## single Pb atom adsorbed on clean InP(110)
r²SCAN+rVV10 results
shortest distance to an P atom at the transition state of the lowest-barrier hop: 2.78 Å
height above the topmost atom of the clean surface at the saddle point of the lowest-barrier hop: 1.60 Å
Bader charge at the saddle point of the lowest-barrier hop: 0.44 e
unsigned Hirshfeld spin moment of the adatom in the transition state for the easiest hop: 0.02 μ_B